First-principles data

Sc-Ru-Ga compound ScRuGa5 (space group P4/mmm, No. 123), neutral interstitial O, 28-atom cell; r2SCAN+D3(BJ); density of states N(E) averaged over approximately EF ± 0.4 eV: 0.330 states/eV per atom
alpha-BiSeO3Cl, neutral Se interstitial, 24-atom cell, from the pure elements; HSE06; E_f: 1.9 eV
titanium tantalum aluminum carbide (Ti3TaAl2C2) (space group P3m1, No. 156), (11-20) face, 7.6 Å film; SG4; E_vac − EF: 3.3 eV
Ga4InAlTe3S3 (space group Cm, No. 8); HSE12s (remark: doubtful: it includes the strain energy of another functional's geometry); mixing enthalpy with respect to Cm In2Ga4Te3S3 and Cm Al2Ga4Te3S3: -12.87 meV atom⁻¹
cesium strontium manganese bromide (Cs2SrMnBr6) (space group P-3m1, No. 164), neutral Br monovacancy, 30-atom cell; HSE06 (remark: doubtful: the run may have ended in a false, metastable or unconverged electronic or spin state); theoretical width of the largest electronic gap close to EF: 3.701 eV; theoretical highest occupied to lowest unoccupied eigenvalue gap: 0.032 eV; total spin magnetic moment of the cell: 14.04 μB; maximum spin magnetic moment on a single atom: 4.660 μB
cadmium oxide(001) slab (space group Fm-3m, No. 225), 11.8 Å film; SOGGA; specific surface energy: 0.7 J m-2; vs lab value: CdO (Fm-3m): mean surface energy 0.5 J/m² (rough surface enthalpy from heat of dissolution of powder, heat of solution calorimetry)
B8P6SbAs (space group Amm2, No. 38); HLE16; CBM effective mass: 0.35 m_0
Cd5S3Se2 (space group Cm, No. 8), Te substituting for S (site 1 of 2), 1 in 9; r²SCAN; ΔE_sub: 0.7 eV
K2TaSnO6 (space group Fm-3m), neutral O vacancy, 30-atom cell; HSE06; density of states N(E) averaged over approximately EF ± 0.4 eV: 0.243 states/eV per atom
zircon scandium vanadate, Li substituting for Sc, 1 in 6; HSE06 (remark: doubtful); total spin magnetic moment of the cell: 2 μB
GaIn4BAs6 (space group Pm, No. 6); PBEsol; mean atomic volume: 24 Å³ per atom
hafnium niobium carbide (Hf2Nb16C15) (space group P1, No. 1), close pair; HSE12 (remark: doubtful: it includes the strain energy of another functional's geometry); binding energy Eb of the defect pair (negative for attraction): 0.144 eV
Ir3RhIn4 (space group I4/mmm), neutral Ir vacancy (14-fold site), 32-atom cell, from the pure elements; PBEsol; E_f: -0.3 eV
zinc aluminum telluride (Zn3Al2Te6) (space group R3, No. 146), neutral Te monovacancy (site 3 of 4), 33-atom cell, from the pure elements; PBEsol; E_f: 2.4 eV
scandium titanium bismuth antimonide (Sc2Ti2BiSb) (space group I4mm, No. 107), neutral Sc-on-Bi antisite defect, 30-atom cell; HSE06; density of states N(E) averaged over approximately EF ± 0.4 eV: 0.833 states/eV per atom
MnO2 (space group Fd-3m), Cr substituting for Mn, 1 in 8; r²SCAN (remark: not the ground state); a: 8.051 Å; mean dopant–neighbour distance over the 6 closest atoms: 1.915 Å; lattice volume change on a per-atom basis: 0.685 %